Computed values

## α-cristobalite SiO₂(101) with 4.9 ≡Si-OH per nm² (one OH per surface Si bearing it), etch step (*NH)3SiF + H(g) → (*NH)2SiF• + *NH2 (H• breaking the Si-N back bond, from the N side; NH in place of three of the site's O neighbours), periodic surface cell, 1.63 nm² in area
HSE06-D3(BJ)//r²SCAN+rVV10 with a ωB97M-V cluster correction results
remark: r2SCAN+rVV10 missed its lab check on barriers; semilocal DFT tends to lower or remove radicals' barriers; the saddle covers only part of the step
intrinsic activation energy (relative to the adsorbed reactant): 1.08 eV
relative energy of the transition state, with the separated reactants as zero: 1.17 eV
reverse activation barrier relative to an intermediate: 0.76 eV
overall energy barrier (largest energy rise from any state to any later state): 1.17 eV